DFT results

DFT-r2SCAN gives Mg3NiO4 (Cmmm) a magnetic moment of 0.0 μ_B/atom.
HSE06+D3(BJ) predicts that PtNO2F6 (Cmmm, No. 65) (at 6 GPa) has a magnetic moment of 0.1 μ_B/atom.
DFT-PBEsol gives Ni3MnFe (Imm2, No. 44) a magnetic moment of 1.3 μ_B/atom.
DFT-r2SCAN gives Ni4PtMn (C2/m, No. 12) a magnetic moment of 1.1 μ_B/atom.
DFT-PBEsol predicts that MnTl2GeTe4 (I-42m, No. 121) has a magnetic moment of 0.0 μ_B/atom.
mBEEF predicts that Fe8P2Sb5As (Cm) has a magnetic moment of 0.6 μ_B/atom.
DFT (LDA) gives GaMnIr2 (P4/mmm) (spins up-up-down) a magnetic moment of 0.3 μ_B/atom.
r2SCAN+D3(BJ) predicts that MnRhO4 (P21) (remark: doubtful) has a magnetic moment of 0.3 μ_B/atom.
LAK gives Ni2CoTi (P4/mmm, No. 123) (remark: doubtful) a magnetic moment of 0.2 μ_B/atom.
DFT-HSE06 predicts that GaZnCo2 (I4/mmm, No. 139) has a magnetic moment of 0.0 μ_B/atom.
WC gives Al6IrSm (P4/mmm, No. 123) (remark: not the ground state) a magnetic moment of 0.7 μ_B/atom.
vdW-DF predicts that MnCuS2 (P63/mmc, No. 194) has a magnetic moment of 0.5 μ_B/atom.